Simulation summary

With PBE0-D3(BJ), we obtain for gaseous [InEtCl2]2 a molecular dipole of 0.05 D, a HOMO eigenvalue of -8.00 eV, a theoretical ε_LUMO − ε_HOMO of 6.44 eV, a vibrational zero-point energy of 354.6 kJ/mol, an entropy at 298 K and standard pressure of 581 J/(mol K) and a strongest infrared absorption peak, harmonic wavenumber of 231 cm^-1.

Calculations on the aqueous cleavage of the Si-O bond of Si(OSiH3)2F-OSiH3 (a cluster model of SiO2) by HF with H3PO4 (3 further explicit waters, etchant at 1 mol/L, its parts already together, an alternative to the lowest path found, associative path) with ωB97M-V/C-PCM//B3LYP-D4 (remark: this method missed its lab check) yield an overall free-energy barrier ΔG‡ (25 °C, largest climb from the reactants or any earlier minimum) of 71.3 kJ/mol.